Calculated properties

rev-vdW-DF2 predicts that the elementary step CHCHC* → CHC* + CH* over Mo/Si-terminated MoSi2(110) (tetragonal phase) (remark: not checked against measurements) has a reaction energy for separately adsorbed reactants and products of 0.25 eV. optB88-vdW//rev-vdW-DF2 gives the reaction CH3OH* → CH3O* + H* on Rh(211) precovered with 5.6 Cl per nm² (1.07 nm² cell) (remark: not checked against measurements) a reaction energy for separately adsorbed reactants and products of 0.39 eV. rev-vdW-DF2 predicts that the reaction N2H4* → 2 NH2* on Ru(0001) precovered with 1.3 cod per nm² (1.59 nm² cell, cod: 1,5-cyclooctadiene) (remark: not checked against measurements) has a reaction energy for separately adsorbed reactants and products of -1.77 eV. rev-vdW-DF2 gives the reaction Mo((CH3)3CN)(N(CH3)2)2* → Mo((CH3)3CN)(N(CH3)2)* + N(CH3)2* on Si-terminated Mo5Si3(110) (remark: this method puts whole depositions too far uphill; a ligand is bound by another atom than usual) a reaction energy for separately adsorbed reactants and products of -1.32 eV. optB88-vdW//rev-vdW-DF2 gives COOH(ads) → CO2(ads) + H(ads) on Al/Cu-terminated η2-CuAl(001) in the b < c < a axis setting (remark: not checked against measurements) a reaction energy for separately adsorbed reactants and products of -0.66 eV. optB88-vdW//rev-vdW-DF2 gives cyclo[CH(CH3)CH2CH2CH2CH2]* → cyclo[C(CH3)CH2CH2CH2CH2]* + H* on the Si-terminated HfSi(210) surface (b < c < a setting) (remark: not checked against measurements) a reaction energy for separately adsorbed reactants and products of 0.59 eV. optB88-vdW//rev-vdW-DF2 predicts that the reaction TiF4* + SiI3* → TiF3* + SiFI3* on Si/Ti-terminated Ti5Si3(0001) (remark: this method puts whole depositions too far uphill; the program warned about an electronic state) has a reaction energy for separately adsorbed reactants and products of 1.74 eV. r2SCAN+rVV10 predicts that the ligand transfer F* + HBr → Br* + HF, which hands Br to a top Hf atom (originally bonded to 5 F and 3 O) on F-covered monoclinic HfO2(-111), 18.3 F atoms/nm² (1.31 nm² cell) (remark: not checked against measurements; a surface atom is also pulled from its site; other bonds change too; the starting site has a lower form; the surface is metastable, as it has a lower form) has a reaction energy from the separated reactants to the adsorbed products, before desorption of 0.08 eV. HSE06-D3(BJ)//r2SCAN+rVV10 gives the etch step (*N)3Si(NH2) + HCl(g) → (*N)3SiCl + NH3(g) (HCl replacing NH2) on amorphous Si3N4 surface terminated with 4.3 NH2 and 4.3 NH per nm² (at the Si that starts bonded to N at 1.72, N at 1.75, N at 1.77 and N at 1.77 Å, whose 1.72 Å bond breaks, 1.16 nm² cell) (remark: not checked against measurements; its edge-sharing tetrahedra may be unusually reactive; one patch of a glass that a learned potential made; one site of one small amorphous model; the surface is metastable, as it has a lower form) a net energy change from isolated reactants to isolated products of -0.64 eV, a reaction energy from separated reactants to adsorbed products of -1.06 eV and an E_des of the gaseous product of 0.42 eV. r2SCAN+rVV10//rev-vdW-DF2 predicts that the loss of the CH3CH(CH3)NC(CH3)NC(CH3)CH3 ligand from Ni(CH3CH(CH3)NC(CH3)NC(CH3)CH3)* to give Ni* + CH3CH(CH3)NC(CH3)NC(CH3)CH3* on the Al termination of Ni2Al3(10-11) (remark: this method puts whole depositions too far uphill) has a reaction energy for separately adsorbed reactants and products of 0.04 eV. optB88-vdW//rev-vdW-DF2 predicts that the acac-release step SiH2OC(CH3)(CHC(CH3)(O))* ⟶ acac* + SiH2* at the Pt(111) surface (acac: acetylacetonate) (remark: not checked against measurements) has a reaction energy for separately adsorbed reactants and products of 0.58 eV. RPBE//rev-vdW-DF2 predicts that the reaction Al(C2H5)2Cl* → Al(C2H5)Cl* + C2H5* on Al-terminated D0₂₃-ZrAl3(110) (remark: this method puts whole depositions too far uphill) has a reaction energy for separately adsorbed reactants and products of -0.31 eV.